Simulation summary

PdTe2Cl6 (P-1) / HSE06 with spin-orbit coupling / computed E<sub>gap</sub>: 2.05 eV
ScTi<sub>2</sub>VZn<sub>2</sub> (P4/mmm) / DFT (PBE) / ρ: 5.38 g/cm3 / energy relative to the most stable decomposition products: 33 meV atom⁻¹ / cohesive energy per atom: 3.89 eV atom⁻¹ / N(E<sub>F</sub>): 1.34 per eV per atom
Cs<sub>5</sub>Ni<sub>2</sub>Au<sub>3</sub>O<sub>10</sub> (P1) / r2SCAN+U / formation energy per atom: -1.03 eV atom⁻¹
BaB<sub>2</sub>Se<sub>4</sub> (P4/nbm) / DFT (PBE) / computed smallest direct gap: 1.81 eV
As<sub>2</sub>SeS<sub>2</sub> (C2/c) / rev-vdW-DF2 / formation energy per atom: -0.07 eV atom⁻¹
Si<sub>2</sub>Te<sub>3</sub> (P-31m) / HSE06 hybrid DFT / computed E<sub>gap</sub>: 2.10 eV [measured: Si2Te3 (P-31c): band gap 2.2 eV]
Lu<sub>2</sub>O<sub>3</sub> (Pbcn) / DFT (PBE) / computed E<sub>gap</sub>: 4.00 eV [measured: Lu2O3 (cubic, Ia-3): band gap 5.8 eV]
SrBeF<sub>4</sub> (I4<sub>1</sub>/a) / r2SCAN meta-GGA / formation energy per atom: -3.91 eV atom⁻¹